First-principles data

- anatase-type ZrO2 (I41/amd): MACE-MPA-0 (machine-learned potential) ΔE vs. fluorite phase -53.65 meV per atom
- anatase HfO2 (I41/amd): GGA-PBEsol ΔE vs. fluorite phase -30.24 meV per atom